First-principles data

r2SCAN gives Pt2Si (I4/mmm) (pure shear stress on the (011) plane in the [11-1] direction) (remark: this method missed its lab check) a theoretical strength as a fraction of the shear modulus (τ_th/μ) of 0.052. LAK on r2SCAN geometries predicts that an H atom (no metal; nearest O at 2.08 and 2.44 Å) with the most spin in its sphere at interstitial H (charge 0; as unbonded H; nearest metals Zn at 2.4 Å, Ga at 2.6 Å, Ga at 2.7 Å, Ga at 2.7 Å and Ga at 2.8 Å) in a-GaZnO (Ga:Zn = 5:1) (remark: a learned potential made the glass; this form is never the stable one in HSE06) has a s-projected atomic spin population (PAW sphere) of 0.331 electrons.